Simulation summary

With PBE, we obtain for NbAsO<sub>5</sub> in P4/nmm, no. 129 a lattice parameter a of 6.755 Å, a theoretical density of 4.308 g/cc, a mean nearest-neighbour (NN) spacing of 1.719 Å and an average distance from Nb to its 5 nearest neighbors of 1.945 Å.